## AgAsGa2Se2 [I-4m2, tetragonal]
PBEsol+D3 results
remark: doubtful: it includes the strain energy of another functional's geometry
formation energy from the elements: -0.35 eV/atom

## CuRh2Ti [P4/mmm, tetragonal]
PET-OMat-S (machine-learned potential) results
formation energy from the elements: -0.54 eV/atom

## Na2BiH [I4mm]
MS2 results
formation energy from the elements: -0.15 eV/atom

## Al4Ir5Ta [P4/mmm, tetragonal]
GGA-PBEsol results
formation energy from the elements: -0.89 eV/atom